At the r²SCAN, with polar phonons by Feynman's polaron level, Rb<sub>2</sub>HfTeO<sub>6</sub> (space group Fm-3m, no. 225) shows an electron large-polaron effective mass of 0.603 m0 and a large-polaron mass m<sub>pol</sub> (holes) of 4.940 m0.